Calculated properties

A vacancy of Si next to interstitial H in ZrSiO4 in I41/amd (charge -3, C1 but nearly Cs symmetry) was studied in PBEsol at r2SCAN's lattice, where its H–O bond length at the defect equals 1.004 Å and its d(H···O) from the defect H to the closest acceptor it faces equals 1.85 Å.